Calculated properties

* the gas-phase abstraction Ir(acac)(cod) + CH3 → Ir(CH3C(O)CHC(CH2)O)(cod) + CH4, acac: acetylacetonate, cod: 1,5-cyclooctadiene: transition-state theory with Eckart tunneling on ωB97M-V//ωB97X-D3(BJ) (remark: not checked against measurements) log10 of the fraction of collisions leading to reaction at 100 °C (high-pressure limit) -8.6, log10 of the fraction of collisions leading to reaction at 200 °C (high-pressure limit) -7.7, log10 of the fraction of collisions leading to reaction at 300 °C (high-pressure limit) -7.1, log10 of the fraction of collisions leading to reaction at 400 °C (high-pressure limit) -6.6
* CH2NHC(ads) → CHNHC(ads) + H(ads) on CoSi2(110) with mixed Co/Si termination: harmonic transition-state theory on RPBE//rev-vdW-DF2 log10 of the forward rate coefficient in s⁻¹ at 200 °C 6.8, log10 of the forward rate coefficient in s⁻¹ at 300 °C 7.9, log10 of the forward rate coefficient in s⁻¹ at 400 °C 8.7, log10 of the site-normalized backward rate constant in s⁻¹ at unit coverages, 300 °C 8.8
* reaction AlI3* → AlI2* + I* on Al-terminated γ-TiAl(110) precovered with 8.8 Cl per nm², slab cell with a surface area of 1.37 nm²: RPBE//rev-vdW-DF2 (remark: the surface itself rearranges; the layer rearranges into a higher form than its reference, and a lower one may exist; the layer has a lower arrangement that the search missed; the search may have missed a lower arrangement of the layer; may include a further rebuilding of the surface; the layer is metastable) energy barrier for the surface reaction from the adsorbed initial state 0.44 eV
* non-crystalline SrTiO3, reaction Sr-O + NH3 → Sr-NH2 + H-O of one molecule with one Sr-O bond, one 2.61 Å Sr–O bond selected for low product energy, attacked Sr with 8 O neighbours, leaving O with 1 Ti and 3 Sr neighbours at 87°, 104° and 159° to the bond: r²SCAN+rVV10 (remark: not checked against measurements; a learned potential made the glass; other bonds change too; the search is unsure in glasses with a metal) reactant complex energy with respect to the isolated molecule and the empty glass 0.17 eV
* aqueous cleavage of the Si-Si bond of SiF3-SiH2CH3 (a cluster model of carbon-doped silicon) by F⁻, 3 added explicit waters, c(etchant) = 1 mol/L, along the associative path: ωB97M-V/C-PCM//B3LYP-D4 (remark: this method missed its lab check; no saddle was found, so a constrained structure stands in for it) first transition-state free energy referenced to the reactants at infinite separation (silicon–fluorine bond formation, 25 °C) 35.8 kJ/mol
* ferroelectric Pca2_1 Hf0.5Zr0.5O2(001) film sandwiched between O-terminated RuO2(100) electrodes under short-circuit conditions, 8 cation planes thick, ordered alloy, rutile RuO2 strained to fit the film, abrupt single-domain model, polarization counted from cubic fluorite, with 1 O added for each outermost cation at its top interface, polarized toward the top interface: LDA on r²SCAN+rVV10 geometries (remark: not checked against measurements; carriers spilled into the film in r2SCAN+rVV10, so barriers and fields reflect a pinned band edge, not the interface) electric field across the film thickness (negative when opposing the polarisation) 8.2 MV/cm
* m-zirconium(IV) oxide, pair made of Al replacing Zr and an interstitial H atom, charge +1, spin 1/2, about C1 symmetry, nucleus: H with 1 O at 0.97 Å, part of the defect, 3.08 Å from the atom with the most spin: PBEsol on HSE06 geometries (remark: a lower, rearranged state exists) isotropic hyperfine constant a of the ¹H nucleus -0.77 MHz, electron–nuclear dipolar coupling A_dip of ¹H (A∥ = A_iso + 2A_dip) 1.68 MHz, Voronoi atomic spin population ρ 0.001 electrons
* amorphous gallium zinc oxide with an atomic Ga:Zn ratio of 1:1, O atom (bonded to 3 Ga and 1 Zn; to 3 Ga without the defect; 2.64 Å from the defect) at an O vacancy holding two H (charge +2; as one H on metal and a hydroxyl; the missing O was bonded to 2 Ga and 1 Zn; nearest metals Zn at 1.7 Å, Ga at 1.8 Å, Ga at 3.0 Å, Ga at 3.1 Å and Ga at 3.6 Å): r²SCAN (remark: not checked against measurements; a learned potential made the glass; includes a lasting rearrangement of the glass; without the cell's charged background, about 0.2 eV higher per unit of positive charge; with the core hole its sign may differ) initial-state O 1s binding energy relative to the average for oxygen in the defect-free film 1.51 eV, ΔE_B(O 1s, initial state) with respect to the same site in the defect-free cell 0.77 eV
* Hf–N bond cleavage in HfF3-NH2 (a cluster model of an oxidized hafnium nitride surface) by HF in aqueous solution, 3 additional explicit waters, etchant concentration 1 mol/L, via initial coordination of the entering group to the metal: ωB97M-V/C-PCM//B3LYP-D4 (remark: this method missed its lab check; the metal has fewer neighbors than in many solids, so may react far more easily than its film; the metal may hold too few waters; ωB97M-V's barriers on metals are below measured ones) free energy of activation ΔG_act (25 °C, max. rise from reactants or any prior minimum) 43.7 kJ/mol, log10(k_Eyring/s⁻¹) per bond at 25 °C with 1 mol/L etchant 5.1
* Si(001)-(2×1):H surface (termination intact outside the sites involved), band of the Ge-C stretch of CH3 bonded to Ge (one mode per cell) at the reacting site after the step SiH3CH3(g) → SiH3* + CH3* (at the two atoms of one dimer (bare Ge and bare Ge)), 2.4 nm² per periodic cell: r²SCAN+rVV10 (remark: not checked against measurements; the product may have lower forms) out-of-plane IR intensity per cell 2.2 km/mol
* a-SiO2 with 4.1 surface OH sites per nm², band of the rock of CH2 bonded to C and N (mixed with the rock of CH3 bonded to C; rock of CH3 bonded to N; the higher in wavenumber of 2 such; one mode per cell) at the reacting site before the step O-H* + (O)2Hf(NEtMe)2* → (O)3Hf(NEtMe)* + HNEtMe (earlier: Hf(NEtMe)4 binds at O-H and loses NEtMe as HNEtMe, then the grafted group loses NEtMe as HNEtMe to another O-H), 1.5 nm² per periodic cell: r²SCAN+rVV10 (remark: not checked against measurements; one small patch, and a learned potential made the glass) out-of-plane IR intensity per cell 0.0 km/mol
* non-crystalline CaMgSi2O6, reaction Ca-O + H2 → Ca-H + H-O of one molecule with one Ca-O bond, at one 2.24 Å bond picked for a low transition state, with the attacked Ca bonded to 5 O, and the leaving O to 1 Si, 1 Mg and 1 Ca at angles of 99° and 107° to the bond: PBE0-D3(BJ) on r²SCAN+rVV10 geometries (remark: not checked against measurements; a learned potential made the glass; other bonds change too; the search is unsure in glasses with a metal) reactant complex energy with respect to the isolated molecule and the empty glass 0.03 eV
* HfO2:Gd (Pca2₁, 12.5% cation-site substitution, 3.12% of O sites vacant for charge balance), (001) epitaxial film, biaxial strain of -2%, alloy modelled by one Hf28Gd4O62 SQS, spatially uniform switching where the spacer layers turn polar and the polar layers turn into spacers: r²SCAN+rVV10 (remark: includes an atom's hop to another site; 4f levels left out) cell volume per cation at the saddle point 32.99 Å^3, computed bandgap (at the transition state) 4.18 eV
* amorphous gallium zinc oxide with an atomic Ga:Zn ratio of 1:2, Zn atom (neighbours O at 1.89, 1.91 and 1.92 Å; nearest metal Zn at 2.82 Å; 2.14 Å from the defect) at an O vacancy holding one H (charge 0; as H on metal; the missing O was bonded to 1 Ga and 3 Zn; nearest metals Zn at 1.7 Å, Zn at 2.0 Å, Zn at 2.1 Å, Ga at 2.2 Å and Zn at 3.3 Å): LAK on r²SCAN geometries (remark: not checked against measurements; a learned potential made the glass; the isotropic part lacks core polarization; this form is never the stable one in HSE06) Fermi contact term a_iso for ⁶⁷Zn 57.3 MHz, ⁶⁷Zn hyperfine coupling A_xx (smallest-magnitude principal value) 47.4 MHz, intermediate-magnitude principal component of the zinc-67 hyperfine interaction 52.9 MHz, ⁶⁷Zn hyperfine tensor eigenvalue of greatest magnitude 71.4 MHz
* Si2N2O (disilicon dinitride oxide) (space group #36), pair made of B replacing Si and P replacing Si, charge 0, C1 symmetry, local vibrational mode: the highest of 2, mainly a stretch of O-P: r²SCAN (remark: its lab check passed, but had no case like this; may lie within the host's longitudinal optical band) harmonic frequency 1240 cm-1
* metal-insulator-metal stack (amorphous Al2O3, TaN(001) electrodes, O excess of 4.8 atoms/nm²), O atom (bonded to 1 Ta at 1.86 Å and 1 Al at 1.91 Å with an angle of 109°; bonded to the added Ta; 4.1 Å into the amorphous Al2O3 from the electrode's outer plane) at Ta on Al's site (2.4 Å into the amorphous Al2O3 from the electrode's outer plane) in a stack: LAK ΔSCF on r²SCAN geometries (remark: atoms' shifts narrowly missed their lab check; one small model of the interface; the stack has a lower, rebuilt form; the shift's zero is unsure by a few tenths of an eV) O 1s core-level shift relative to the mean binding energy 3 to 5.5 Å from the metal in defect-free amorphous Al2O3 -1.07 eV
* H diffusion within the Σ5 symmetric tilt grain boundary with (210) boundary plane and [001] tilt axis in fcc Cu: GGA-PBEsol (remark: the same calculation in r2SCAN missed its lab check) segregation energy, E_seg, with respect to the most stable bulk site in Cu (negative for attraction) -0.26 eV
* the reaction Hf(CH3)(NH2)Cp2* → Hf(CH3)Cp2* + NH2* on Hf/N-terminated HfN(100): rev-vdW-DF2 hafnium-nitrogen distance in the activated complex (bond being broken) 3.13 Å, ν‡ (magnitude of the imaginary frequency, fixed slab) 199 cm-1, q_Bader(ads) at the TS -0.98 e, ΔZPE‡ (forward) -0.06 eV
* β-Si3N4(10-10) with 4.5 NH2 and 4.5 NH per nm², etch step (*N)SiF3 + H2O(g) → *NH + SiF3(OH)(g) (H2O breaking the last Si-N back bond; once the site has reacted with 2 HF; the site also has a dative bond to *NH2), 1.32 nm² cell: HSE06-D3(BJ)//r²SCAN+rVV10 with a ωB97M-V cluster correction (remark: not checked against measurements) initial-state adsorption energy E_ad (negative for binding) -0.62 eV, ΣE(isolated products) − ΣE(isolated reactants) 0.02 eV
* H-capped Ge(111) (H:Ge = 1:1 in the top layer) carrying 14.4 adsorbed O per nm², removal of one surface atom as GeH(g), 1.25 nm² slab cell: rev-vdW-DF2//r²SCAN+rVV10 (remark: not checked against measurements; a rebuilt layer, which a real surface needn't reach; an upper bound) ΔE_removal at the most favorable site found, with any ligands drawn from the surface 4.09 eV
* HF2⁻-induced Si–O bond scission in Si(CH3)(OH)2–OSiH3 (low-k OSG cluster model) in aqueous solution, 6 added explicit waters, c(etchant) = 1 mol/L, along the associative path: LC-ωPBE-D3(BJ)/SMD//B3LYP-D4 (remark: this method missed its lab check) Gibbs free energy of the reactant complex relative to the separated reactants at 25 °C 17.3 kJ/mol, first transition-state free energy referenced to the reactants at infinite separation (silicon–fluorine bond formation, 25 °C) 63.4 kJ/mol, ΔG_IM relative to the sum of the isolated reactants (adduct intermediate, T = 25 °C) 52.3 kJ/mol, relative Gibbs energy of TS2 (Si-O cleavage and H transfer, 25 °C, separated reactants = 0) 57.1 kJ/mol, free energy of the product complex with respect to the isolated reactants at 25 °C 14.1 kJ/mol
* RuSi (ruthenium monosilicide) (space group #221), interstitial Pd atom: PBEsol on r²SCAN geometries (remark: not checked against measurements; it pushes an atom of Si off its site) E_sol(Pd) vs. bulk Pd 7.46 eV
* second transition state in the aqueous cleavage of the Si-Si bond of Si(OH)3-Si(GeH3)3 (a cluster model of SiGe) by HF2⁻, 3 further explicit waters, etchant at 1 mol/L, associative path; at this point: Si-Si breaks: B3LYP-D4/C-PCM (remark: the vibrations don't confirm a saddle) silicon–silicon separation along the bond to the leaving group 2.979 Å, magnitude of the imaginary frequency ν‡ 28 cm-1
* non-crystalline As2Se3, one NH3 molecule, at the bottleneck in one periodic cell, closest contact 2.31 Å between H of the gas and Se of the glass, opening centred 1.48 Å from the nearest atom of the undisturbed structure: rev-vdW-DF2 on r²SCAN+rVV10 geometries (remark: not checked against measurements; a learned potential made the glass; one of the path's saddles is unconfirmed, so the barrier may be too low; a lower path may be missing) percolation barrier for permeation through the glass, measured from the free gas 0.52 eV, migration energy E_m (deepest site to the peak of the lowest-barrier path across the glass) 1.06 eV